* BiInSe2 (P63/mmc): r²SCAN+rVV10 shear modulus 19 GPa, Young's modulus 49 GPa